Calculated properties

Crystal, Symmetry, System, Functional, Remark, Result
tulameenite (FePt2Cu), -, -, PET-OMat-S (machine-learned potential), -, lowest ω_opt(Γ) (< 0 if imaginary) 76.51 cm-1
monoclinic Pd2InF8, "C2/m, no. 12", +1% axial strain along [010] at fixed cross-section, rMS-RPBEl, -, DOS within ~0.4 eV of EF 0.219 states/eV per atom
orthorhombic TiW2MoS2Se6, "Pmm2, no. 25", -, SCAN+rVV10, doubtful: it includes the strain energy of another functional's geometry, formation enthalpy -0.8 eV/atom
SrCa3Zn6Ga2, R3m, -, GGA-PBEsol, -, C33 96.21 GPa; C44 34.09 GPa; Poisson's ratio from the Hill-averaged bulk and shear moduli 0.233; polycrystalline longitudinal sound velocity 4.356 km/s; transverse elastic wave velocity in the polycrystal 2.571 km/s; Debye temperature from elastic wave velocities 313.5 K
ZrSHCl, R3m, +2.4% uniaxial strain along [1-100], PET-OMat-S+D3(BJ) (machine-learned potential), -, lowest ω_opt(Γ) (< 0 if imaginary) 178.5 cm-1
rock salt titanium nitride, -, (001)-plane biaxial strain: +1.5%, MEAM (force field), -, "strain-induced change in total energy 8.930 meV/atom; average in-plane normal stress (+ tensile, − compressive) 9.665 GPa"
CuScSn, P63mc, -, HSE, without LO-TO splitting, ω_max(Γ) 258 cm-1
trigonal Ga5In3N6As2, "P3m1, no. 156", -, r²SCAN, -, DOS within ~0.4 eV of EF 0.094 states/eV per atom
rhombohedral Sr2Pd3Ge, "R-3m, no. 166", -, GGA-PBEsol, -, DOS within ~0.2 eV of EF 0.462 states/eV per atom; modulus of rigidity (Hill average) 28.07 GPa; Hill-averaged Young's modulus 76.17 GPa; C11 145.6 GPa; C12 53.35 GPa; C13 62.01 GPa
rhombohedral CaLa2Ir, "R3m, no. 160", under 6 GPa, optB88-vdW, -, computed band gap Eg 0.0 eV
monoclinic In6GaAs3Sb4, "Cm, no. 8", -, r²SCAN, -, computed band gap Eg 0.0 eV
rhombohedral Hf2TaN2, "R-3m, no. 166", -, OFR2, -, volume per atom 13 Å³ per atom
orthorhombic Si5C, "Imm2, no. 44", under 1.5 GPa, GGA-PBEsol, -, DOS within ~0.2 eV of EF 0.086 states/eV per atom; directionally averaged bare plasma frequency 1.790 eV; ρ0λ averaged over transport directions 76.45 10⁻¹⁶ Ω m²
2H-NbSe2, P63/mmc, +1.5% shear strain between [1-100] and [0001], r²SCAN, -, DOS within ~0.2 eV of EF 0.927 states/eV per atom
trigonal MoPt2Au2, "P-3m1, no. 164", +2% axial strain along [1-100] at fixed cross-section, r²SCAN, without LO-TO splitting, ω_max(Γ) 229 cm-1
In5Al3N4Sb4, R3m, -, r²SCAN, -, DOS within ~0.4 eV of EF 0.259 states/eV per atom